First-principles data

H at an interstitial site in amorphous InGaZnO<sub>4</sub> formed by cooling at 3 K/ps (charge state q = +1, hydroxyl with r(O–Zn) = 1.97, 1.99 Å and r(H···O) = 2.03 Å to the next O) was studied in r²SCAN (remark: a learned potential made the glass; this method's wavenumbers just missed their lab check), where its harmonic O-H stretch wavenumber equals 3597 cm-1, its O-H bond length equals 0.972 Å and its Bader charge of H equals 0.58 e.